{"formula": "CsKCu2C4", "sg": "P4/mmm", "xc": "DFT (PBEsol)", "formation energy [eV/atom]": 0.4}
{"formula": "Ta4W2Mo3", "sg": "#164", "xc": "hybrid DFT (HSE06)", "remark": "doubtful: it includes the strain energy of another functional's geometry", "formation energy [eV/atom]": -0.2}
{"formula": "CsK2Cr3Te6", "sg": "#12", "case": "FM ordering", "xc": "DFT (r2SCAN)", "formation energy [eV/atom]": -0.8}
{"formula": "Rb2AgBr7", "sg": "#139", "xc": "DFT (PBEsol)", "formation energy [eV/atom]": -0.9}
{"formula": "CaMg3Ge8O20", "sg": "#6", "xc": "DFT (LDA)", "remark": "doubtful: it includes the strain energy of another functional's geometry", "formation energy [eV/atom]": -2.3}
{"formula": "SiNiGe", "sg": "Pnma", "xc": "DFT (LDA)", "remark": "doubtful: it includes the strain energy of another functional's geometry", "formation energy [eV/atom]": -0.2}
{"formula": "CoAl4Ni2Cu", "sg": "#99", "xc": "DFT (PBEsol)", "formation energy [eV/atom]": -0.6}
{"formula": "Sc2Fe2Al", "sg": "#71", "xc": "DFT (PBEsol)", "formation energy [eV/atom]": -0.3}
{"formula": "RbCuCaS2", "sg": "#67", "xc": "AM05", "formation energy [eV/atom]": -1.1}
{"formula": "RbAg2AuS2", "sg": "#12", "case": "33% unlike-species pairs, C2/m ordering", "xc": "r2SCAN-L", "remark": "doubtful: it includes the strain energy of another functional's geometry", "formation energy [eV/atom]": -0.5}
{"formula": "TlNaZn3O4", "sg": "#8", "xc": "MACE-MPA-0 (machine-learned potential)", "formation energy [eV/atom]": -1.4}
{"formula": "Al5N3PAs", "sg": "#160", "xc": "rMS-RPBEl", "remark": "doubtful: it includes the strain energy of another functional's geometry", "formation energy [eV/atom]": -0.6}